{"formula": "clean InAs (110) facet", "case": "reaction H2O(g) → OH* + H* (dissociative adsorption; OH goes to the In atom and H to the As atom) at two bonded surface atoms (bare In and bare As), 1.57 nm² cell", "xc": "rev-vdW-DF2//r2SCAN+rVV10", "remark": "r2SCAN+rVV10 missed its lab check on barriers", "forward reaction barrier from the adsorbed state [eV]": 1.48, "transition-state energy relative to the separated reactants [eV]": 0.76, "activation energy for the back reaction [eV]": 0.46}
{"formula": "non-crystalline Ga-Zn oxide of metal composition Ga:Zn = 5:1", "case": "Ga atom (bonded to 4 O; 3.90 Å from the defect) at interstitial H (charge -1; as H on metal; nearest metals Ga at 1.7 Å, Ga at 1.8 Å, Ga at 2.8 Å, Ga at 3.0 Å and Ga at 3.6 Å)", "xc": "HSE06 on r2SCAN geometries", "remark": "such values missed their lab check; a learned potential made the glass; usually not the lowest form at this charge; includes a lasting rearrangement of the glass", "⁷¹Ga quadrupolar coupling constant C_Q [MHz]": 26.6}
{"formula": "the aqueous cleavage of the Si-Ge bond of SiH(OH)2-GeH3 (a cluster model of SiGe) by water (helped by H3PO4)", "case": "3 further explicit waters, etchant at 1 mol/L, associative path", "xc": "PBE0-D3(BJ)/SMD//B3LYP-D4", "remark": "this method missed its lab check; ωB97M-V's barriers for Ge and SiGe are far above those from measured etch rates", "activation free energy at 25 °C (largest rise from the reactants or any earlier minimum) [kJ mol⁻¹]": 81.2, "log10 of the reaction rate per bond in 1/s from the Eyring equation at 25 °C with 1 M etchant": -1.4}
{"formula": "Ni", "sg": "Fm-3m", "case": "Zn_Ni-v_Ni associate, in the lowest form on its migration path", "xc": "RPBE", "m_loc (solute) [Bohr magnetons]": -0.1, "change in total magnetic moment due to the defect [Bohr magnetons]": -2.2}